First-principles data

crystal, space group, system, functional, remark, energy gain on moving from the preferred terrace site to the preferred step site (positive if more stable at the step) [eV], "ΔE_step per unit step length (Pd, terrace → step) [meV/Å]", "log10 of the step-to-terrace site occupancy ratio (most stable site of each, dilute Boltzmann estimate at 25 °C)", "log10 of the step-to-terrace site occupancy ratio (most stable site of each, dilute Boltzmann estimate at 200 °C)", "log10 of the step-to-terrace site occupancy ratio (most stable site of each, dilute Boltzmann estimate at 400 °C)"
Cu, Fm-3m, "Pd solute atom at the (111) surface, close-packed, square-faceted A steps separated by 12.4 Å terraces on unreconstructed vicinal (557), one Pd for every 7.6 Å of step", DFT-PBEsol, the same calculation in r2SCAN+rVV10 missed its lab check; the binding is too near zero to tell its sign, 0.05, -7, 0.9, 0.6, 0.4